Crystal, Symmetry, Case, Functional, Remark, Result
Nb2Co3Zn2, R-3m, "(0001) surface, 12.6 Å film", r²SCAN+rVV10, doubtful: it includes the strain energy of another functional's geometry, γ_surf 1.49 J m-2
InB3N4, P3m1, "neutral boron interstitial (B_i), 32-atom cell, from the pure elements", DFT-LDA, doubtful: it includes the strain energy of another functional's geometry, E_f -0.08 eV
plumboselite (Pb3SeO5), -, "antimony dopant on a selenium site (Sb_Se), 1 in 4", optB88-vdW, doubtful: it includes the strain energy of another functional's geometry, energy of substitution 0.13 eV
RuRh4Pt7, P-3m1, "Pd substituting for Rh (site 1 of 2), 6.25% Pd", HSE06 hybrid DFT, -, density of states N(E) averaged over approximately EF ± 0.4 eV 1.112 states/eV per atom